Calculated properties

## clean, symmetrically dimerized (2×1) diamond(100) surface, surface C atom (bonded to 3 C, and to Si of the adsorbate; 0.2 Å above the adsorbate-free surface's top heavy atom) beside reacted SiMe3(NMe2) (split into C4H12NSi (on C) and CH3 (on C)), adsorbate coverage of 0.99 per nm²
PBEsol ΔSCF on r2SCAN+rVV10 geometries results
remark: its lab check passed, but had no case like this; other products may be lower
C 1s BE (vs. E_vac of the adsorbate-free surface, one-point calibration to experiment): 290.32 eV
C 1s core-level shift with respect to the substrate line: -0.75 eV

## amorphous In-Ga oxide (In:Ga = 1:5), O atom (bonded to 3 Ga at 1.84 to 1.91 Å), defect-free, quenched sample 4
LAK on r2SCAN geometries results
remark: such values missed their lab check; a learned potential made the glass
NQCC C_Q for ¹⁷O: 5.64 MHz

## Si-doped monoclinic Hf₀.₂₅Zr₀.₇₅O₂ (P21/c) with 6.25% of cation sites substituted, unstressed, disorder represented by a single Zr₂₃Hf₇Si₂O₆₄ quasirandom cell
HSE06 results
average clamped static dielectric constant: 18.0
smallest principal component of the clamped static dielectric tensor: 15.6
intermediate principal low-frequency dielectric constant at constant strain, ionic plus electronic: 18.3
greatest principal value of the static relative permittivity tensor at zero strain change: 20.2

## monoclinic HfO2 [P21/c], Ba on Hf's site next to F on O's site, charge -3, on the O site with 3 Hf at 2.04 to 2.14 Å, atom: F with 2 Hf at 2.04 to 2.28 Å, 3 O at 2.26 to 2.58 Å and 1 Ba at 2.51 Å, part of the defect
r2SCAN ΔSCF results
remark: such values missed their lab check, which had only other elements
ΔEB(F 1s) relative to F_O (q = +1): -1.93 eV
initial-state contribution to the F 1s core-level shift relative to substitutional F on the O site in charge state +1: -1.64 eV
F 1s XPS shift due to final-state effects (referenced to fluorine substituting for oxygen in the +1 charge state): -0.29 eV